Calculations on Ca$_2$Co$_3$Au (R$\bar{3}$m) with PBEsol yield a heat of formation of -0.08 eV atom⁻¹.
Calculations on OsHBr$_6$ (C2/m) (at 2 GPa) with TPSSh yield a maximum local spin moment of 1.782 μB.